Computed values

According to PBEsol, the (100) surface of V7Co (I4/mmm) (4.1 Å film) has an E_surf of 2.8 J m⁻². According to PBEsol, the (0 1 0) MgLa2Pt2Al3 surface (#8) (6.5 Å thin film) has an E_surf of 1.3 J m⁻². According to MS-B86bl, the (1 0 0) SrScAs surface (#129) (10.6 Å thin film) (remark: doubtful: it includes the strain energy of another functional's geometry) has an E_surf of 0.7 J m⁻². According to PBEsol, the (110) surface of MgAgCuIn (F-43m) (4.6 Å film) has an E_surf of 0.8 J m⁻². According to vdW-DF, the (1 0 0) Pt5Ni4 surface (#12) (8.0 Å thin film) (remark: doubtful: it includes the strain energy of another functional's geometry) has an E_surf of 2.0 J m⁻². At the r2SCAN level, the (1 1 0) Hf2AgCu surface (#99) (14.1 Å thin film) shows an E_surf of 1.8 J m⁻². According to SevenNet-l3i5 (machine-learned potential), the (1 0 1) Cs2TeCl4Br2 surface (#139) (12.2 Å thin film) has an E_surf of 0.0 J m⁻². According to r2SCAN+SOC, the (1 0 0) ordered Mg0.75Zn0.25Ga surface (#71) (7.5 Å thin film) (remark: doubtful: it includes the strain energy of another functional's geometry) has an E_surf of 0.7 J m⁻².